{"compound": "a-InGaZnO₄ at a low density of 4.75 g/cm³", "system": "O atom (bonded to 2 In, 1 Ga and 1 Zn; 3.28 Å from the defect) at an O vacancy holding one H (charge -1; as H on metal; the missing O was bonded to 1 In and 3 Zn; nearest metals Zn at 1.7 Å, In at 2.0 Å, Zn at 2.3 Å, Zn at 3.1 Å and Zn at 3.2 Å)", "method": "HSE06 on r2SCAN geometries", "remark": "such values missed their lab check; a learned potential made the glass; it may ionize in a larger cell; metals trap two of the electrons, and in HSE06 such forms are almost never as stable as charge +1", "C_Q(¹⁷O) [MHz]": -3.17}